DFT results

formula; space group; case; theory; remark; result
InCuPd4; C2/m; (110) surface, slab thickness = 10.4 Å; DFT-LDA; doubtful: it includes the strain energy of another functional's geometry; surface energy 2.10 J/m2
OsCoAcO6; P312; neutral oxygen vacancy (VO), 27-atom host supercell; r2SCAN meta-GGA; doubtful; "density of states within about 0.4 eV of the Fermi level 0.248 states/eV per atom; largest spin moment on one atom 1.478 μB"
Bi2SnMg; I-42d; (110) surface, slab thickness = 11.9 Å; DFT (PBEsol); -; electron affinity 4.33 eV
ZrSnS2Se2; P-1; Al substituting for Sn, 1 in 4; HSE06+D3(BJ); -; computed gap between filled and empty levels 0.000 eV
AlCu5Pt4; P-1; -; MACE-MPA-0 (machine-learned potential); -; volume 13.6 Å³/atom
AlCu3Ti2; P6_3/mmc; neutral titanium vacancy (VTi), 36 atoms per supercell, pure elements as reference; DFT (PBEsol); -; defect formation energy 2.43 eV
K4H4Se2Mo5O23; C2; nitrogen-on-oxygen substitution (NO) (site 1 of 24), 1 out of 46; DFT-LDA; -; "net spin moment of the cell 1 μB; largest spin moment on one atom 0.792 μB"
ordered NbMoS2.5Se1.5; P1; tellurium-on-selenium substitution (TeSe) (site 1 of 3), 1 out of 6; r2SCAN+D3(BJ); -; substitution energy 0.73 eV
ZnNiYSi2; I-4m2; (100) surface, slab thickness = 7.8 Å; r2SCAN-L; doubtful: it includes the strain energy of another functional's geometry; surface energy 1.55 J/m2
CaYAu2Ga4; Amm2; neutral Au-on-Ca antisite, 32-atom cell, from the pure elements; vdW-DF-C09; doubtful: it includes the strain energy of another functional's geometry; defect formation energy 2.56 eV
Mo2TiGe6; C222; neutral antisite titanium on the germanium sublattice (TiGe) (next to 5 Ge, 2 Mo and 3 Ti), 36-atom host supercell; HSEsol; -; density of states within about 0.4 eV of the Fermi level 0.279 states/eV per atom
Al3Sc5; P4/mmm; -; PET-OMAD-S (machine-learned potential); -; bulk modulus 63 GPa
AgNi6S8; R-3; neutral sulfur vacancy (VS) (next to 4 Ni), 30-atom host supercell; r2SCAN+rVV10; -; density of states within about 0.4 eV of the Fermi level 0.509 states/eV per atom
Ti3Pd5; P4/mmm; -; DFT-LDA; -; density of states within about 0.4 eV of the Fermi level 0.816 states/eV per atom
ordered Mg0.25Zn0.75Pd; P4/mmm; neutral antisite palladium on the zinc sublattice (PdZn) (site 2 of 3), 32 atoms per supercell, pure elements as reference; vdW-DF2; doubtful: it includes the strain energy of another functional's geometry; defect formation energy 0.36 eV
ordered NbMnNiAl0.5Ga0.5; P-4m2; -; r2SCAN meta-GGA; -; "density 8.044 g/cm³; mean distance to the nearest neighbour 2.574 Å; mean distance from Al to its 8 nearest neighbours 2.572 Å; mean distance from Ga to its 8 nearest neighbours 2.579 Å"
Ni4HfMg; F-43m; neutral antisite hafnium on the magnesium sublattice (HfMg), 24-atom host supercell; N12; -; density of states within about 0.4 eV of the Fermi level 0.740 states/eV per atom
PtCu; I41/amd; (001) surface, 20.9 Å film; r2SCAN+SOC; -; density of states within about 0.2 eV of the Fermi level 0.838 states/eV per atom
SnHgSr; Cmc2_1; -; TM; doubtful: the cell isn't fully relaxed; density of states within about 0.4 eV of the Fermi level 0.171 states/eV per atom
barium bismuth oxide; P-1; germanium-on-bismuth substitution (GeBi) (site 2 of 2), 1 out of 6; DFT-LDA; -; density of states within about 0.4 eV of the Fermi level 0.114 states/eV per atom
Cu4Sc3Y; P4/mmm; zirconium-on-scandium substitution (ZrSc) (site 3 of 3), 1 out of 12; optPBE-vdW; doubtful: it includes the strain energy of another functional's geometry; substitution energy 0.37 eV
PtPd3Zr2Si4; C222; -; DFT-LDA; -; density of states within about 0.4 eV of the Fermi level 0.522 states/eV per atom
Co3Nb; -; (0001) thin film, approx. thickness 14 Å, Ir instead of the outermost Co; DFT (PBEsol); -; work function 5.40 eV
Ti2HfSi2; P4/mbm; -; DFT (PBEsol); -; computed band gap 0.00 eV
kesterite ZnCu2GeTe4; -; -; r2SCAN+rVV10; -; "computed widest gap near the Fermi level 0.286 eV; computed gap between filled and empty levels 0.030 eV"
Mg4IrPdIn2; P-6m2; -; HSE06 hybrid DFT; doubtful: it includes the strain energy of another functional's geometry; energy of formation -0.45 eV/atom
CuRh4; R-3m; (10-11) surface, slab thickness = 9.2 Å; DFT (PBEsol); doubtful; density of states within about 0.2 eV of the Fermi level 1.437 states/eV per atom
Pt4Fe3Ti2; C2/m; (001) surface, slab thickness = 15.3 Å; HISS; -; computed band gap 0.00 eV
Sn2Pt5; P4/mmm; nickel-on-platinum substitution (NiPt) (12-fold site), 1 out of 20; DFT (PBEsol); -; density of states within about 0.4 eV of the Fermi level 0.311 states/eV per atom
NaNpCO5; Pmn21; (100) surface, 4.9 Å film; HSE06 hybrid DFT; -; ionization energy 5.59 eV
Hg3Se2Te; Cc; (010) surface, slab thickness = 13.3 Å; DFT-LDA; -; computed band gap 0.21 eV
Hf3Ti7Ga3Sb3; P-62m; Ge substituting for Sb, 1 in 6; PBEsol+DMFT; -; "largest lasting moment of a d shell in the paramagnet 0.204 μB; largest instantaneous moment of a d shell 1.657 μB"